Simulation summary

| Compound | Space group | System | Functional | DOS within ~0.2 eV of EF [states/eV per atom] | Total energy per atom referenced to zero strain [meV atom⁻¹] | σ (uniaxial, tension positive) [GPa] |
|---|---|---|---|---|---|---|
| Al2Zn4Ba2SiGe | Amm2, No. 38 | -1.5% uniaxial strain parallel to [001] | DFT (LDA) | 0.379 | 0.933 | -1.084 |